| Crystal | Symmetry | Functional | Result |
|---|---|---|---|
| Cr3Te6Tl2 | C2/m | r²SCAN+rVV10 | heat of formation -0.41 eV per atom |
| Co3NiO8 | R-3m | HSE06 hybrid DFT | calculated energy gap 2.16 eV |